Simulation summary

| Crystal | Space group | Case | Theory | Remark | ²⁷Al isotropic hyperfine coupling constant [MHz] | b(²⁷Al) = (A∥ − A_iso)/2 [MHz] |
|---|---|---|---|---|---|---|
| aluminum nitride (AlN) | - | pair made of a Ti atom occupying an Al lattice site and a Zr atom occupying an Al lattice site (TiAl–ZrAl), charge -1, spin 1/2, about Cs symmetry, nucleus: Al with 4 N at 1.85 to 1.91 Å, 4.08 Å from the atom with the most spin, mean of 2 alike | r²SCAN on HSE06 geometries | the ground state is unsure; the isotropic part lacks core polarization | -8.22 | 1.35 |
| α-Al2O3 | R-3c | C on O's site next to Si on Al's site, charge +2, spin 1/2, about C1 symmetry, nucleus: Al with 5 O at 1.84 to 1.98 Å and 1 C at 2.09 Å, 2.09 Å from the atom with the most spin | PBEsol on HSE06 geometries | the isotropic part lacks core polarization | 30.8 | 5.85 |